First-principles data

| formula | symmetry | method | remark | result |
|---|---|---|---|---|
| Cs3VO4 | Imm2 | DFT-HSE06 | - | formation energy per atom -2.17 eV atom⁻¹ |
| Zr2TaRh | P4/mmm | DFT-HSE06 | without LO-TO splitting | ω_max(Γ) 212 cm-1 |